{"formula": "a-HfO2 on a-Al2O3", "case": "O atom (bonded to 3 Al at 1.75 to 1.93 Å; 1.2 Å from the defect's centre; 3.1 Å into the amorphous Al2O3 from the interface) at an O vacancy (charge +2; 3.1 Å into the amorphous Al2O3 from the interface) in a stack", "xc": "PBEsol ΔSCF on HSE06 geometries", "remark": "atoms' shifts narrowly missed their lab check; one small model of the interface; atoms move off their sites; the defect has rebonded away from its first site", "O 1s binding energy shift with respect to the same atom without the defect [eV]": 1.26, "contribution of initial-state effects to the oxygen 1s XPS shift compared with the same atom without the defect [eV]": 1.26, "contribution of final-state screening to the oxygen 1s XPS shift compared with the same atom without the defect [eV]": 0.00}